Calculations on ZrMnF6 in R-3 with r²SCAN+U yield an average Bader volume of Mn of 10.0 Å3, an average Bader volume of Zr of 9.9 Å3 and an average Bader volume of F of 16.9 Å3.